thermal ALD of Rh on Rh(111) from [RhCl(CO)2]2, then O2, then H2, doses: 10 Pa for 2 s then 100 Pa for 10 s then 100 Pa for 10 s, with 5 s purges by a mean-field microkinetic model on rev-vdW-DF2 (worse than guessing on published processes) (remark: this model missed its lab check; the model has no sink for the precursor's carbon, so any that stays limits growth) → minimum ALD-window substrate temperature (50–400 °C scanned) 50 °C